Simulation summary

r2SCAN predicts that RuRhPt2 (Cm) has a states at Fermi level with spin-orbit coupling of 1.05 per eV per atom and a cohesive energy with spin-orbit coupling of 5.42 eV/atom.

r2SCAN+rVV10 gives Li₃Y₂PaTe₆ (lithium yttrium protactinium telluride) (C2/m) a states at Fermi level with spin-orbit coupling of 0.54 per eV per atom.

r2SCAN gives YMg₁₁Pt intermetallic (C2/m) a states at Fermi level with spin-orbit coupling of 0.49 per eV per atom and a cohesive energy with spin-orbit coupling of 2.35 eV/atom.

r2SCAN gives BaCa₂Au intermetallic (Immm) a states at Fermi level with spin-orbit coupling of 0.89 per eV per atom.

r2SCAN predicts that Zr₂IrAs (zirconium iridium arsenide) (P2₁/m) has a states at Fermi level with spin-orbit coupling of 0.56 per eV per atom.

r2SCAN gives CaRh4Sb2 (P42/mnm) a states at Fermi level with spin-orbit coupling of 0.60 per eV per atom.

r2SCAN predicts that La5AuZn2 (I4/mcm) has a states at Fermi level with spin-orbit coupling of 1.07 per eV per atom.

r2SCAN predicts that La2MgIr3Si4 (P-4m2) has a states at Fermi level with spin-orbit coupling of 0.54 per eV per atom and a cohesive energy with spin-orbit coupling of 5.63 eV/atom.

r2SCAN+rVV10 predicts that Ge₅As₂Te₈ (C2/m) has a states at Fermi level with spin-orbit coupling of 0.26 per eV per atom.

r2SCAN gives TlCuSn₂S₄ (thallium copper tin sulfide) (Cmcm) a states at Fermi level with spin-orbit coupling of 0.07 per eV per atom.

r2SCAN gives Ca₃Au₇Sn₃ intermetallic (P6₃/m) a states at Fermi level with spin-orbit coupling of 0.42 per eV per atom.

r2SCAN predicts that Cu₂ZnGeTe₂S₂ (Fmm2) has a states at Fermi level with spin-orbit coupling of 0.019 per eV per atom.

r2SCAN predicts that HfP₂ (hafnium diphosphide) (I4/mcm) has a states at Fermi level with spin-orbit coupling of 0.13 per eV per atom and a cohesive energy with spin-orbit coupling of 5.28 eV/atom.

r2SCAN gives BaIr₂In₈ intermetallic (C2/m) a states at Fermi level with spin-orbit coupling of 0.30 per eV per atom.

r2SCAN predicts that In₅Sn intermetallic (R32) has a states at Fermi level with spin-orbit coupling of 0.47 per eV per atom.

r2SCAN gives Nb14PtGa (Cmmm) a states at Fermi level with spin-orbit coupling of 0.91 per eV per atom.

r2SCAN gives Pt₅Cu₇ intermetallic (C222) a states at Fermi level with spin-orbit coupling of 0.36 per eV per atom and a cohesive energy with spin-orbit coupling of 4.56 eV/atom.

r2SCAN predicts that Pd12Au6Sn (R-3) has a states at Fermi level with spin-orbit coupling of 0.58 per eV per atom.

r2SCAN predicts that ScMg₂Sn₃ intermetallic (Cmmm) has a states at Fermi level with spin-orbit coupling of 0.43 per eV per atom.

r2SCAN gives CaZrAu₂Ga₂ intermetallic (P6̄m2) a states at Fermi level with spin-orbit coupling of 0.23 per eV per atom.

r2SCAN+rVV10 predicts that Sn₅PSe₄ (I4/mmm) has a states at Fermi level with spin-orbit coupling of 0.27 per eV per atom.

r2SCAN predicts that NpCu2Ge2 (I4/mmm) has a states at Fermi level with spin-orbit coupling of 0.28 per eV per atom.

r2SCAN gives Hf₄ZnGe (hafnium zinc germanide) (P4/mcc) a states at Fermi level with spin-orbit coupling of 0.89 per eV per atom.

r2SCAN gives NaNpPd₂P₂ (sodium neptunium palladium phosphide) (P3̄m1) a states at Fermi level with spin-orbit coupling of 0.44 per eV per atom.